First-principles data

amorphous HfO2 with 6.7 OH per nm², reaction O-H* + HfCpCl3 → O-Hf(C5H5)Cl2* + HCl (HfCpCl3 = trichloro(cyclopentadienyl)hafnium) at a full inhibitor layer of butanethiol (bound by BuSH + OH* → C4H9S* + H2O; 3.3 per nm²), less one molecule per cell,, 1.19 nm² cell by r2SCAN+rVV10 (remark: not checked against measurements; one patch of a glass that a learned potential made) -> transition-state energy (relative to the separated reactants) -0.59 eV, activation barrier (from the adsorbed state) 0.90 eV, shift of the transition-state energy by the inhibitor (inhibited less uninhibited surface, each at its best site) 0.62 eV, reaction energy (from the separated reactants to the adsorbed products) -0.77 eV, reaction energy (from the separated reactants to the separated products) -0.48 eV